Relaxed structures from a DFT study of interstitial O near the interface of amorphous HfO2 on amorphous SiO2

They can include metastable forms and reference structures, such as a clean host or a free molecule. Learned potentials proposed many of the starting structures, and made any amorphous part.

A periodic cell (Hf80O301Si70, charge -2), relaxed in HSE06:
451
Lattice="11 11 0 -11 11 0 0 0 24.3671" pbc="T T T"
Hf -2.98 7.366 0.105
Si -2.954 13.374 0.14
O 7.027 14.691 0.066
Hf -7.632 10.813 0.227
Si 7.948 13.347 0.175
Hf -3.016 18.326 0.183
Hf 3.186 10.765 0.282
O 0.767 8.608 0.38
O 1.179 3.253 0.522
O 1.115 14.303 0.572
O 0.837 19.772 0.664
Hf -6.674 7.628 0.944
Hf 4.286 7.613 0.867
O 6.952 12.244 0.896
O -3.913 12.278 0.894
O -1.722 2.774 1.041
Hf -0.418 4.606 1.124
O -1.686 13.818 1.08
O -4.743 8.034 1.185
O 6.185 8.009 1.205
Hf -0.239 10.173 1.166
O -9.31 11.266 1.246
Hf -0.509 15.701 1.186
O 1.457 11.268 1.326
O -2.292 5.799 1.37
O -1.945 8.697 1.365
Hf -3.709 10.144 1.488
Hf 7.235 10.061 1.514
O -2.375 16.787 1.492
O -2.066 19.666 1.464
Hf -0.164 21.478 1.46
O -6.956 11.97 1.847
O 3.322 9.252 1.863
O -7.422 9.366 1.88
O 3.878 11.861 1.891
O 8.936 11.14 1.961
O -1.843 11.158 1.96
Hf -8.819 13.12 2.082
Hf 2.225 13.224 2.104
O 0.627 5.839 2.283
O 0.545 17.002 2.285
O 4.249 14.311 2.433
O -5.125 15.269 2.417
O 3.479 6.691 2.465
O 3.386 17.749 2.482
Hf -5.396 13.232 2.615
O -7.264 14.345 2.59
Hf 5.645 12.898 2.679
O 0.065 1.198 2.846
O 0.226 9.026 2.897
O -5.069 10.844 2.927
O 5.734 10.761 2.898
O 7.34 13.97 2.905
Hf -3.18 4.941 3.047
O 0.147 20.172 3.045
Hf -1.787 1.881 3.093
Hf -1.68 12.872 3.125
O 0.365 12.888 3.133
O -1.269 4.133 3.176
Hf 1.667 7.553 3.247
O -3.436 13.801 3.222
O 1.956 14.947 3.185
O -1.187 15.177 3.238
Hf -3.311 15.873 3.228
O -3.4 9.142 3.259
Hf 1.607 18.714 3.253
O 1.201 3.323 3.383
Hf -1.634 8.248 3.419
O 7.497 9.202 3.391
Hf 4.31 5.122 3.547
O -5.095 5.463 3.514
Hf 3.603 10.46 3.503
Hf -7.164 10.574 3.488
Hf -1.716 19.314 3.476
Hf 3.816 15.993 3.573
O -4.881 17.082 3.803
O -8.511 12.005 3.896
O 2.572 12.112 3.986
O -2.717 6.616 4.165
Hf 0.367 4.935 4.317
Hf 0.39 16.053 4.264
O -0.104 7.064 4.433
O -8.2 8.848 4.435
O -2.652 11.471 4.376
O 8.154 11.63 4.371
O 2.704 8.762 4.486
O -5.772 12.773 4.514
O -2.56 17.73 4.451
O -0.035 18.148 4.453
O 2.175 5.953 4.558
O 5.444 12.645 4.664
O 2.184 17.073 4.66
Hf -4.253 10.102 4.812
Hf 6.571 10.247 4.859
Hf 1.11 1.954 5.011
O -1.013 2.335 5.139
Hf 1.089 12.927 5.118
O -6.241 10.222 5.215
O 4.567 10.247 5.216
O -3.428 4.391 5.345
O -1.726 8.978 5.338
O -1.034 13.308 5.265
O 3.937 14.912 5.324
O -6.934 15.032 5.303
O -4.834 8.197 5.377
O -3.46 15.491 5.431
O -1.663 20.135 5.376
Hf -4.472 6.231 5.469
O 4.471 6.436 5.613
O 6.131 8.359 5.577
O 4.496 17.328 5.561
O -10.716 11.181 5.729
O 1.304 14.86 5.684
Hf -4.435 17.419 5.729
O 1.361 3.869 5.781
O 0.292 11.147 5.792
O -0.836 5.229 6.006
O -0.804 16.274 6.024
Hf -6.853 8.403 6.079
Hf 9.199 11.317 6.076
Hf 4.098 8.446 6.175
Hf -1.803 11.401 6.162
Hf -1.163 18.288 6.217
Hf -1.145 7.246 6.25
Hf 4.484 13.216 6.337
Hf -6.528 13.279 6.293
Hf -2.021 3.619 6.494
Hf 2.815 5.223 6.488
Hf -2.005 14.685 6.515
Hf 2.788 16.192 6.547
O -8.52 12.671 6.585
O -3.694 10.7 6.687
O 7.285 10.69 6.706
O 2.477 12.655 6.68
O -2.991 6.697 6.968
O -2.909 17.825 7.136
O 0.472 8.017 7.154
O 8.401 12.825 7.163
O -2.648 12.893 7.198
O 0.483 19.044 7.153
O -8.215 9.737 7.308
Hf 0.827 21.076 7.253
O 2.752 9.736 7.411
Hf 0.79 10.045 7.362
O 3.184 7.042 7.499
O -6.106 11.621 7.511
O 3.209 18.031 7.466
O 4.892 11.586 7.57
O -5.065 13.926 7.587
O 5.942 13.896 7.611
O -1.222 10.333 7.833
O 9.813 10.347 7.795
O 3.456 3.725 7.894
O -5.908 8.782 7.862
O 0.055 3.025 8.005
O 1.272 5.516 7.991
O 5.068 8.788 7.957
O 0.088 14.044 8.023
O 3.444 14.715 7.951
O 1.283 16.517 7.993
O -5.22 5.757 8.174
Hf -4.249 12.015 8.229
Hf 6.784 11.991 8.243
O -5.16 16.803 8.154
O -2.183 4.262 8.419
Hf 1.876 2.276 8.461
Hf 1.879 13.256 8.539
O -2.161 15.283 8.455
O -10.059 11.466 8.703
Hf 1.702 7.387 8.812
O 0.889 11.482 8.778
Hf 1.697 18.413 8.775
Hf -3.231 6.022 8.888
Hf -6.976 10.362 8.893
Hf 4.032 10.352 8.989
Hf -3.184 17.05 9.001
Hf -0.165 4.631 9.162
O -1.219 6.517 9.188
Hf -5.875 15.033 9.213
Hf -0.143 15.635 9.204
Hf -6.097 7.387 9.287
Hf 5.117 15.027 9.254
O -1.176 17.503 9.27
Hf 4.905 7.388 9.361
O -7.64 12.302 9.496
O -7.807 8.526 9.635
O 0.434 8.944 9.565
O -4.905 10.467 9.572
O 6.111 10.475 9.617
O 3.359 12.291 9.56
O 0.442 19.948 9.603
O 3.185 8.504 9.713
Hf 10.129 10.816 9.748
O -2.56 12.132 9.668
O 8.445 12.122 9.667
O -4.054 7.619 9.758
O 6.943 7.625 9.831
Hf -0.916 10.852 9.797
O 3.773 5.816 9.941
O -5.014 13.222 10.039
O 3.784 16.828 9.965
O 5.976 13.221 10.084
O -4.079 4.619 10.184
O -4.097 15.621 10.205
O 1.413 3.561 10.257
O 1.413 14.569 10.314
O 1.052 6.26 10.485
O 1.088 17.273 10.469
Hf -3.003 13.918 10.587
Hf 7.989 13.908 10.592
O -1.931 9.28 10.662
O 9.093 9.287 10.678
O -1.145 3.709 10.849
Hf -0.603 7.669 10.85
O -1.139 14.716 10.88
Hf -0.57 18.671 10.884
Hf -3.954 9.357 10.952
Hf 7.078 9.373 10.989
O -6.989 14.658 10.998
O 4.006 14.668 11.045
O -0.149 0.917 11.168
O -0.204 11.938 11.236
O -5.871 8.347 11.27
O 5.139 8.359 11.313
O -7.086 10.606 11.252
O 3.911 10.609 11.309
Hf 2.604 5.07 11.441
Hf -6.783 12.682 11.369
Hf 4.222 12.697 11.423
Hf 2.61 16.109 11.449
Hf 0.296 2.653 11.848
O -2.052 17.63 11.842
O -2.031 6.635 11.865
Hf 0.296 13.666 11.916
Si -6.818 9.319 12.179
Si 4.19 9.317 12.229
O -3.666 10.865 12.172
O 7.341 10.878 12.206
O -8.607 12.912 12.337
O 2.384 12.912 12.382
O -3.125 13.417 12.443
O 0.344 7.898 12.545
O 7.876 13.427 12.458
O 0.382 18.755 12.585
O -5.55 12.567 12.895
O 5.456 12.577 12.943
O 1.042 4.373 12.951
O 3.493 5.889 13.029
O -3.755 8.188 12.954
O 7.267 8.198 12.961
O -8.101 8.734 12.966
O 2.929 8.71 13.036
Si -3.993 12.176 13.041
O 0.987 15.397 13.026
O 3.487 16.947 13.026
Si 7.016 12.189 13.07
Si -2.611 7.047 13.285
Si -2.62 18.02 13.274
O -5.799 9.726 13.412
O 5.209 9.731 13.455
O 0.332 1.999 13.76
Si -9.167 12.451 13.817
O 0.343 12.992 13.823
O -9.137 10.872 13.938
Si 1.839 12.429 13.863
O 1.864 10.847 13.968
O -3.288 5.849 14.121
Si 0.048 7.602 14.089
Si -4.82 8.677 14.134
Si 6.185 8.652 14.137
O -3.309 16.81 14.086
Si 0.048 18.562 14.135
O -1.344 4.163 14.243
O -1.555 7.785 14.272
Si -8.759 9.379 14.313
O -1.559 18.744 14.264
Si 0.252 4.56 14.399
Si 4.343 6.03 14.382
O 5.392 7.286 14.394
Si 2.262 9.365 14.372
O -1.355 15.181 14.448
Si 4.324 17.074 14.387
O -5.625 7.329 14.467
Si 0.249 15.568 14.502
O 0.423 6.144 14.629
O -3.558 11.918 14.58
O 7.459 11.915 14.603
O -5.948 15.586 14.639
O 5.071 15.645 14.6
O 0.421 17.146 14.78
O 0.95 8.631 14.932
O -8.206 13.11 14.912
O 0.923 19.67 14.9
O 2.835 13.046 14.951
Si -2.584 4.771 15.108
Si -2.649 15.825 15.197
O -3.896 9.388 15.259
O 7.079 9.356 15.285
O -7.676 9.354 15.501
O 3.326 9.376 15.584
O -3.764 3.835 15.729
Si -3.235 10.836 15.708
O 0.711 3.904 15.805
O 3.554 6.329 15.786
Si 7.642 10.831 15.757
O -3.796 14.828 15.792
O 3.458 17.298 15.757
O 0.771 14.881 15.869
Si -5.417 14.866 15.996
Si 5.626 14.942 15.951
O -1.656 10.915 16.119
O 5.012 13.475 16.249
O 9.171 10.884 16.311
O -6.069 13.402 16.289
O -1.863 5.461 16.374
Si -7.63 12.975 16.409
Si 3.489 12.981 16.418
O -2.093 16.707 16.435
O 0.262 1.462 16.831
O 0.439 12.395 16.844
Si -7.605 9.945 16.992
O 6.736 11.227 17.029
O -7.955 11.508 16.976
Si 0.869 2.964 17.102
Si 3.383 9.932 17.09
O -3.927 11.216 17.108
O 3.311 11.526 17.062
Si 0.994 13.917 17.136
Si 4.337 6.209 17.209
O 5.071 15.836 17.205
Si 4.147 17.178 17.223
O -5.979 15.733 17.26
O 2.468 2.922 17.369
O 5.633 7.166 17.37
Si -0.894 11.621 17.377
O 2.594 13.923 17.383
O -6.099 9.903 17.452
Si 9.987 11.677 17.469
O -5.813 7.366 17.564
O 4.793 9.595 17.741
Si -2.128 5.725 17.934
O -8.505 9.051 17.978
O 2.331 9.155 18.034
Si -2.008 16.755 18.038
O -3.493 6.501 18.093
Si -4.763 10.344 18.151
Si 6.158 10.284 18.182
O -1.739 12.765 18.177
O 9.108 12.831 18.219
O 3.294 6.632 18.36
O 3.013 17.409 18.358
O 0.123 3.485 18.453
O -0.92 6.607 18.495
O 7.106 9.019 18.516
O -0.586 10.506 18.512
O 0.277 14.397 18.508
O -0.661 17.497 18.518
Si -4.61 7.472 18.634
O -4.028 8.977 18.611
O 10.402 10.646 18.645
O -2.175 15.27 18.615
O -2.321 4.352 18.746
Si 6.546 7.506 18.661
O -3.203 17.551 18.704
Si -1.227 14.054 19.019
Si -1.35 3.117 19.051
Si 2.602 7.925 19.067
Si 2.641 18.848 19.056
O -5.026 11.248 19.442
O 5.935 11.173 19.49
O 1.21 7.443 19.632
O 1.255 18.676 19.803
Si -0.342 7.203 19.866
Si -0.279 18.246 19.9
O 5.782 7.241 20.049
Si -1.065 10.206 20.035
O -5.048 7.025 20.13
Si 9.886 10.21 20.125
O -7.267 8.32 20.165
O -1.045 8.612 20.245
O -1.123 19.601 20.171
O 3.513 8.448 20.312
O -2.553 10.753 20.318
O 8.393 10.745 20.419
Si -3.958 11.483 20.619
O -1.313 13.864 20.63
O -1.387 2.864 20.659
Si 6.978 11.464 20.675
O -3.766 13.063 20.76
O 7.156 13.054 20.761
O -0.572 6.135 21.063
Si -6.241 7.506 21.125
Si 4.641 7.603 21.124
O -0.057 10.961 21.056
O -0.508 17.226 21.135
O 10.863 10.868 21.231
Si -2.708 2.824 21.61
Si -2.627 13.85 21.587
O 3.903 6.278 21.674
O 3.926 17.265 21.732
O -3.216 15.314 21.907
O -3.262 4.29 21.97
O -4.618 10.915 21.957
O 6.295 10.946 22.025
O -5.573 8.477 22.252
O 5.364 8.489 22.282
O 1.019 7.507 22.456
O 0.979 1.864 22.572
Si -0.346 6.569 22.617
Si 0.415 11.339 22.551
O 0.961 12.879 22.59
O -5.812 15.231 22.626
O 2.581 4.113 22.747
Si -10.582 11.328 22.674
O 5.159 15.207 22.698
Si -0.384 17.645 22.704
O 0.985 18.566 22.705
Si 3.861 5.14 22.846
O 2.559 15.119 22.816
O 1.711 10.288 22.884
Si 3.847 16.139 22.918
Si -4.834 9.725 22.991
Si 6.062 9.742 23.045
O -9.278 10.289 22.978
O 8.472 13.024 23.021
O -2.383 13.065 22.997
Si -4.344 4.616 23.141
O -1.585 7.439 23.105
Si -4.311 15.622 23.078
O -1.639 18.506 23.167
Si 1.597 8.655 23.397
Si 1.968 2.796 23.482
O -4.235 6.152 23.521
O -4.226 17.148 23.5
Si 1.89 13.826 23.55
Si 1.585 19.719 23.63
O -0.193 5.354 23.675
O -0.609 10.947 23.699
O -0.299 16.387 23.717
O 3.157 8.612 23.792
O -3.466 9.354 23.767
O 7.424 9.358 23.829
O -7.811 8.637 23.89
O 10.454 11.058 23.905
O -7.88 12.801 24.021
O 3.904 5.933 24.241
O -5.691 10.311 24.237
O 2.994 12.814 24.177
O 5.133 10.285 24.264
O -3.921 14.659 24.324
O 3.925 16.933 24.309
